Calculated properties

PdAuBi6 (11-20) (R-3), thickness t = 10.5 Å | LDA | work function: 4.29 eV
Ag3Al (11-20) (P-6m2), thickness t = 4.3 Å | HISS | work function: 4.44 eV
TiW4 (I4/m), (110) surface, 19.9 Å film | r²SCAN | work function: 4.07 eV
VMoN2 (11-20) (P-6m2), thickness t = 5.6 Å | HSE06 | work function: 4.66 eV
Hf2TiSe2Te4, freestanding sheet | v2-sregTM | work function: 5.07 eV
Ta5Fe (101) (P4/mmm), thickness t = 6.0 Å | HSE06 | work function: 3.70 eV
Sc2Cr2CSi2 (100) (C2/m), thickness t = 8.5 Å | GGA-PBEsol | work function: 3.66 eV
ordered W0.625Mo0.375 (110) (P4/mmm), thickness t = 6.7 Å | GGA-PBEsol | work function: 4.84 eV
Ta2MoCo9 (P-3m1), (0001) surface, 6.2 Å film | PBEsol+SOC | work function: 4.97 eV
ZrCo2Ni4, (101)-oriented film, ~11 Å thick, indexed on the ordered crystal's axes, outermost Ni replaced by Pd | GGA-PBEsol | work function: 4.92 eV
SrPtO3 (11-20) (R-3), thickness t = 5.5 Å | GGA-PBEsol | work function: 4.52 eV
Na2Cu2ZrS4 (001) (C2/m), thickness t = 19.5 Å | GGA-PBEsol | work function: 2.62 eV